First-principles data

An O atom (bonded to 3 In and 2 Zn; 2.92 Å from the defect) at interstitial H (charge -1; as a hydroxyl; nearest metals Zn at 2.3 Å, Zn at 2.5 Å, In at 2.8 Å, Zn at 3.3 Å and In at 3.3 Å) in a-InZnO (In:Zn = 1:1) was studied in HSE06 on r²SCAN geometries (remark: such values missed their lab check; a learned potential made the glass; it may ionize in a larger cell; metals trap two of the electrons, and in HSE06 such forms are almost never as stable as charge +1), where its C_Q (e²qQ/h) of ¹⁷O equals 1.15 MHz.

The reaction Si-O + HBr → Si-Br + H-O of one molecule with one Si-O bond in amorphous SiOCN with 11% H (modelled as Si40O40N18C10H14) (at one 1.61 Å bond picked as typical, with the attacked Si bonded to 2 O, 1 N and 1 C, and the leaving O to 2 Si at an angle of 152° to the bond) was studied in transition-state theory on r²SCAN+rVV10 (remark: not checked against measurements; the glass is a bond-switching model; the attacked bond doesn't fully break; no tunnelling or back reaction), where its log10 of the frequency factor in s⁻¹ at 900 °C, zero-point term included equals 11.5.

A Si atom (bonded to H and 3 C) of intact adsorbed SiHMe3 on bare β-Si3N4(0001) (coverage 0.67 per nm²) was studied in HSE06 ΔSCF on r²SCAN+rVV10 geometries (remark: not checked against measurements; the surface is metastable, as it has a lower form; at best metastable, as a reacted form is lower), where its core-level Si 2p3/2 binding-energy shift (relative to Si bonded to H and 3 C in gaseous SiHMe3) equals 0.97 eV.

Within r²SCAN-D4/SMD//B3LYP-D4, aqueous H3PO4 attack breaking the Si-O bond of Si(CF3)(OH)2-OSiH3 (cluster model of a low-k dielectric film or a silane monolayer) (3 additional explicit water molecules, 1 M etchant, associative mechanism) (remark: this method missed its lab check) is found to have a G_rel of the reactant complex (RC) at 25 °C, with the infinitely separated reactants set to zero of 13.5 kJ mol⁻¹, a G_rel of the 1st TS (forming Si–O bond, 25 °C, zero at separated reactants) of 27.4 kJ mol⁻¹, a free energy of intermediate 1 (adduct) at 25 °C with respect to the separated reactants of 19.2 kJ mol⁻¹, a Gibbs energy ΔG of the 2nd intermediate (addition complex) relative to the infinitely separated reactants at 25 °C of 33.4 kJ mol⁻¹, a ΔG‡ for Si-O bond cleavage via TS3 measured from the separated reactants at 25 °C of 46.6 kJ mol⁻¹ and a Gibbs free energy change from the separated reactants to the product complex at 25 °C of 18.1 kJ mol⁻¹.

Within harmonic transition-state theory on optB88-vdW//rev-vdW-DF2, SiH3F* → SiH3* + F* on Co/Si-terminated CoSi2(110) (remark: the same calculation in rev-vdW-DF2 missed its lab check on barriers; it probably has a faster way to split; only an estimate, as no saddle converged; a reactant or product has no intact minimum) is found to have a log10 kb (s⁻¹ per site, unit coverages) at 300 °C of 6.6.

An In atom (bonded to 5 O; 2.76 Å from the defect) at interstitial H (charge -1; as a hydroxyl; nearest metals Zn at 2.6 Å, In at 2.8 Å, Ga at 2.8 Å, In at 2.8 Å and Zn at 2.9 Å) in amorphous 3:1:2 indium-gallium-zinc oxide was studied in HSE06 on r²SCAN geometries (remark: such values missed their lab check, which had only other elements; a learned potential made the glass; it may ionize in a larger cell; metals trap two of the electrons, and in HSE06 such forms are almost never as stable as charge +1), where its ¹¹⁵In NMR quadrupolar coupling parameter C_Q equals -131 MHz.

An In atom (neighbours O at 2.14, 2.14, 2.17, 2.22, 2.24 and 2.32 Å; nearest metal Zn at 3.09 Å; 4.32 Å from the defect) at an O vacancy holding one H (charge 0; as H on metal; the missing O was bonded to 3 In; nearest metals In at 2.3 Å, In at 2.3 Å, In at 3.0 Å, Zn at 3.2 Å and Ga at 3.2 Å) in a-InGaZnO4 at a low density of 4.75 g/cm³ was studied in HSE06 on r²SCAN geometries (remark: not checked against measurements; a learned potential made the glass; this method's Ga and In couplings were 30 to 70% too small in two measured radicals; the isotropic part lacks core polarization; this form is never the stable one in HSE06), where its ¹¹⁵In hyperfine tensor average (Axx + Ayy + Azz)/3 equals 35.7 MHz, its A_min(¹¹⁵In) (hyperfine principal value of smallest magnitude) equals 34.7 MHz, its principal hyperfine parameter Aii of ¹¹⁵In (second largest in magnitude) equals 35.1 MHz and its principal hyperfine parameter Aii of ¹¹⁵In (largest in magnitude) equals 37.4 MHz.

Within LAK on r²SCAN geometries, an In atom (with a share of the trapped electrons; neighbours O at 2.09, 2.24 and 2.26 Å; nearest metal Zn at 2.54 Å; 1.81 Å from the defect) at an O vacancy (charge 0; the missing O was bonded to 2 In, 1 Ga and 1 Zn; nearest metals Zn at 1.4 Å, In at 1.8 Å, In at 2.3 Å, Ga at 2.7 Å and Ga at 3.8 Å) in amorphous 2:3:1 indium-gallium-zinc oxide (remark: such values missed their lab check, which had only other elements; a learned potential made the glass) is found to have a ¹¹⁵In NMR quadrupolar coupling parameter C_Q of -434 MHz and an asymmetry parameter η of the electric field gradient tensor of 0.50.

Within r²SCAN with semicore states, an O atom (bonded to 2 In and 2 Ga at 1.85 to 2.34 Å) in a-InGaO (In:Ga = 2:1) (quenched structure 6, no defects) (remark: such values missed their lab check; a learned potential made the glass) is found to have a C_Q (e²qQ/h) of ¹⁷O of 3.50 MHz.

the gas-phase silylation Ni(dmap)2 + SiH2Cl2 → Ni(SiHCl2)(dmap) + Hdmap (Hdmap: 1-dimethylamino-2-propanol, dmap: 1-dimethylamino-2-propoxide) was studied in ωB97M-V//ωB97X-D3(BJ) (remark: not checked against measurements), where its enthalpy of the transition state at 298 K relative to the separated reactants for step 2 of 2 on the triplet pathway equals 47.9 kJ mol⁻¹.

Sr on Hf's site in a stack of monoclinic HfO2(010) between Mo(110) electrodes with 5.6 more O per nm² (2.9 Å from the electrode's outer plane at interface 1, at a site bonded to 7 O, 9.4×10¹³ per cm²) was studied in LAK (remark: one site in one model), where its ΔN_Bader of the electrode due to the defect (positive for electrons gained) equals -0.90 and its net Bader charge of the Sr atom equals 1.57 e.

Within transition-state theory on PBEsol with r²SCAN+rVV10's prefactor, a single Pt adatom on Cu(110) under 3% of biaxial compression (remark: not checked against measurements; the adatom is metastable, as it's lower once it enters or rearranges the surface; the prefactor is assumed, and may be tenfold off; only a scale, as the barrier is under 3 kT) is found to have a kex per path, adatom ↔ surface atom (T = 400 °C) of 9.9e+10 s⁻¹.

A Mo atom occupying an Al lattice site in aluminum nitride (charge +1, spin 1, about C3v symmetry, nucleus: N with 3 Al at 1.91 Å and 1 Mo at 2.06 Å, 2.06 Å from the atom with the most spin) was studied in r²SCAN on HSE06 geometries (remark: in a test radical the isotropic part was over 25% off the all-electron value), where its ¹⁴N isotropic hyperfine coupling constant equals 0.29 MHz and its ¹⁴N anisotropic hyperfine constant b (A∥ = a + 2b) equals -1.08 MHz.

Within ωB97M-V/SMD//B3LYP-D4, the aqueous reaction H3PO4 + Si(OH)3(OSc(OH)2(H2O)) → Sc(OH)2(OP(O)(OH)2)(H2O) + Si(OH)4 (undissociated molecules at 1 mol/L in pure water, no explicit solvent) (remark: checked against only a few measurements) is found to have a reaction Gibbs energy ΔrG at 25 °C of -40.0 kJ mol⁻¹ and an electronic energy change of the reaction of -35.5 kJ mol⁻¹.

Interstitial Cu in diamond cubic Si in Fd-3m (charge 0, spin 1/2, about Td symmetry, nucleus: Si with 4 Si at 2.36 to 2.39 Å and 1 Cu at 2.71 Å, 2.71 Å from the atom with the most spin, mean of 6 alike) was studied in r²SCAN on HSE06 geometries (remark: probably depends on the cell's size), where its spin-up minus spin-down electron count in the atom's Voronoi cell equals 0.010 electrons.

Within ωB97M-V//ωB97X-D3(BJ), gas-phase ligand exchange between WHF5 and BH3 to form WH2F4 and BH2F (remark: not checked against measurements) is found to have an enthalpy of reaction at 298 K of -61.6 kJ mol⁻¹, a molar Gibbs energy change on reaction at 100 °C and a pressure of 1 bar of -63.7 kJ mol⁻¹, a molar Gibbs energy change on reaction at 200 °C and a pressure of 1 bar of -64.3 kJ mol⁻¹, a molar Gibbs energy change on reaction at 300 °C and a pressure of 1 bar of -64.9 kJ mol⁻¹ and a molar Gibbs energy change on reaction at 400 °C and a pressure of 1 bar of -65.4 kJ mol⁻¹.

Within CCSD(T)//ωB97X-D3(BJ), the bimolecular oxidative-addition reaction between Ir(CH2CHCH2)(CO)2(g) and SiH4(g) producing IrH(CH2CHCH2)(SiH3)(CO)2(g) (remark: the same calculation in ωB97M-V missed its lab check on activation energies; its basis overbinds saddles with such heavy atoms, so the barrier is probably too low) is found to have an activation enthalpy at 298 K relative to the separated reactants on the singlet surface of 0.6 kJ mol⁻¹.

Within rev-vdW-DF2, C2H5 adsorbed on the (131) surface of C54-phase TiSi2 with mixed Si/Ti termination (lattice parameters a < b < c) is found to have a net charge of the adsorbed species by Bader analysis of -0.63 e, a ΔWF on adsorption, 1.11 nm² per adsorbate of -0.41 eV and an upper end of the adsorbate's harmonic vibrational spectrum of 2990 cm^-1.

Within rev-vdW-DF2//r²SCAN+rVV10, the removal of one surface atom as SiI4(g) on H-terminated 4H-SiC(0001) (one H per top Si) with 6.1 H per nm² replaced by I (simulation cell with a 0.98 nm² cross-section parallel to the surface) (remark: not checked against measurements; an upper bound; on the hexagonally stacked one of this polytype's two terraces) is found to have a lowest removal energy found among the sites, with any ligands supplied by the surface of 7.29 eV.

Within rev-vdW-DF2//r²SCAN+rVV10, OH/GaN(10-10)-(NH2,H) with one NH2 on every top Ga and one H on every top N (adsorbed as the whole molecule, 1.01 per square nanometre) (remark: not checked against measurements; at best metastable, as a reacted form is lower in r2SCAN+rVV10) is found to have an adsorption energy, negative when adsorption is favourable of -1.14 eV.

Within r²SCAN+rVV10, the band of the rock of CH3 bonded to N (the highest in wavenumber of 3 such; one mode per cell) at the reacting site after the step SiMe3(NMe2) → SiMe3* + NMe2* on bare monoclinic ZrO2(-111) (1.3 nm² cell) (remark: such values missed their lab check in r2SCAN+rVV10; the product may have lower forms) is found to have a harmonic vibrational frequency of 1204 cm^-1.

Within HSE06 on r²SCAN geometries, an O atom (bonded to 3 Ga; 3.00 Å from the defect) at an O vacancy (charge 0; the missing O was bonded to 3 Ga; nearest metals Ga at 1.6 Å, Ga at 1.8 Å, Ga at 2.1 Å, Ga at 3.1 Å and Ga at 3.3 Å) in non-crystalline Ga2O3 (remark: such values missed their lab check; a learned potential made the glass) is found to have a C_Q (e²qQ/h) of ¹⁷O of 5.70 MHz.

Within DD-RSH-CAM, the Cr interstitial in Al3 As4 In1 in #215 (ordered alloy) is found to have a nearest-neighbor Cr-As distance (charge state +2) of 2.54 Å, a nearest-neighbor Cr-As distance (charge state +1) of 2.60 Å and a nearest-neighbor Cr-As distance (charge state 0) of 2.59 Å.

Within DD-PBE0 on HSE06 geometries, Al on Hf's site next to Ti on Hf's site in HfZrO4 in Pc (polar orthorhombic phase, Hf and Zr in alternate (001) planes, charge 0, spin 1/2, about C1 symmetry, nucleus: Zr with 7 O at 2.01 to 2.28 Å, 2.25 Å from the atom with the most spin) (remark: a lower, rearranged state exists; the isotropic part lacks core polarization) is found to have an anisotropic component (A∥ − A_iso)/2 of the ⁹¹Zr hyperfine tensor of -0.50 MHz.